DFT results

phonons alone in r²SCAN, at 300 K run on CaYH4 in P4/mmm finished: r2SCAN electron mean free path at room temperature = 6.8 nm
phonons alone in r²SCAN, at 300 K run on RhZn in Pm-3m finished: r2SCAN electron mean free path at room temperature = 17.2 nm
phonons alone in r²SCAN, at 300 K run on Li4TaB4 in P-3m1 finished: r2SCAN electron mean free path at room temperature = 13.9 nm
phonons alone in r²SCAN, at 300 K run on Nb2InC MAX phase finished: r2SCAN electron mean free path at room temperature = 6.6 nm
phonons alone in r²SCAN, at 300 K run on Y3InBr3 in Pm-3m finished: r2SCAN electron mean free path at room temperature = 11.5 nm
phonons alone in r²SCAN, at 300 K run on YPaPt4 in I4mm finished: r2SCAN electron mean free path at room temperature = 16.2 nm
phonons alone in r²SCAN, at 300 K run on Sc3CS2 in P-3m1 finished: r2SCAN electron mean free path at room temperature = 8.0 nm
phonons alone in r²SCAN, at 300 K run on LuMgPd2 in Fm-3m finished: r2SCAN electron mean free path at room temperature = 11.0 nm